Computed values

When Ca3GeS (space group Imma) (-4.5% uniaxial strain along [010]) is calculated with r²SCAN, the longest distance from Ca to its first shell of neighbours is 2.904 Å and the mean transverse strain is 0.949 %.
When Ca3ZnF8 (space group Cmmm) (-3.6% biaxial strain in the (100) plane) is calculated with PBEsol, the longest distance from Ca to its first shell of neighbours is 2.235 Å and the strain normal to the (100) plane is 1.976 %.
When EuCaMn4P4 (space group P2/m) (+1.6% biaxial strain in the (001) plane) is calculated with PBE, the longest distance from Ca to its first shell of neighbours is 2.929 Å and the strain normal to the (001) plane is -0.896 %.
We ran PBEsol on CaMgSi (space group Pnma) (-2.25% biaxial strain in the (001) plane) and found that its longest distance from Ca to its first shell of neighbours is 3.390 Å and its strain normal to the (001) plane is 1.504 %.
When calcium magnesium disilicate diopside (uniaxial strain ∥ [010]: +1.5%) is calculated with PBE, the longest distance from Ca to its first shell of neighbours is 2.849 Å and the mean transverse strain is -0.318 %.
When sibirskite (CaHBO$_{3}$) ((001) in-plane biaxial strain of +2%) is calculated with PBE, the longest distance from Ca to its first shell of neighbours is 2.457 Å and the strain normal to the (001) plane is -2.370 %.
When Ca2OF2 (space group Cmmm) (at 3 GPa) is calculated with r²SCAN, the longest distance from Ca to its first shell of neighbours is 2.428 Å and the change in volume is -4.531 %.
When CaZn2Cu3 (space group Cmmm) (+1.5% uniaxial strain along [100]) is calculated with r²SCAN, the longest distance from Ca to its first shell of neighbours is 3.339 Å and the mean transverse strain is -0.410 %.
When CaMgF$_{4}$ (space group Cmmm) (uniaxial strain ∥ [100]: +1.2%) is calculated with PBE, the longest distance from Ca to its first shell of neighbours is 2.285 Å and the mean transverse strain is -0.284 %.
When orthorhombic perovskite calcium titanium trioxide (uniaxial strain ∥ [001]: +1%) is calculated with PBEsol, the longest distance from Ca to its first shell of neighbours is 2.667 Å and the mean transverse strain is -0.272 %.
When Sr$_{2}$CaTi$_{3}$O$_{9}$ (space group Cmmm) is calculated with LDA, the longest distance from Ca to its first shell of neighbours is 2.720 Å.
We ran r²SCAN on calcium-ferrite-type CaCo$_{2}$O$_{4}$ and found that its longest distance from Ca to its first shell of neighbours is 2.425 Å.
When clinopyroxene CaCoSi$_{2}$O$_{6}$ (uniaxial strain ∥ [010]: -1%) is calculated with PBEsol, the longest distance from Ca to its first shell of neighbours is 2.654 Å and the mean transverse strain is 0.264 %.
We ran PBEsol on Ca$_{2}$SrTi$_{3}$O$_{9}$ (space group Amm2) (uniaxial strain ∥ [100]: -3%) and found that its longest distance from Ca to its first shell of neighbours is 2.889 Å and its mean transverse strain is 1.247 %.
We ran PBEsol on Ba$_{2}$CaAs$_{2}$ (space group Cmc2$_{1}$) ((001) in-plane biaxial strain of +1.2%) and found that its longest distance from Ca to its first shell of neighbours is 3.008 Å and its strain normal to the (001) plane is -1.342 %.
When CaS3 (space group Pmm2) (at 1 GPa) is calculated with PBEsol (remark: doubtful: the k-mesh, or the interpolation on it, may be too coarse), the longest distance from Ca to its first shell of neighbours is 2.865 Å.
When CrB-type CaSi (space group Cmcm) (-2% uniaxial strain along [010]) is calculated with PBE, the longest distance from Ca to its first shell of neighbours is 3.916 Å and the mean transverse strain is 0.456 %.
When SrCaAsI (space group Pmm2) (+1% biaxial strain in the (001) plane) is calculated with r²SCAN, the longest distance from Ca to its first shell of neighbours is 2.800 Å.
We ran PBEsol on calcium gallium sulfide (space group Cccm) (uniaxial strain ∥ [100]: -1.5%) and found that its longest distance from Ca to its first shell of neighbours is 3.004 Å and its mean transverse strain is 0.354 %.
We ran PBE on CaCo$_{2}$CO (space group Fmmm) and found that its longest distance from Ca to its first shell of neighbours is 3.075 Å.